When Se5S4 (P1) is calculated with rev-vdW-DF2 (remark: doubtful: it includes the strain energy of another functional's geometry), the energy of mixing from Se and S in the P3221 structure is 34.73 meV/atom.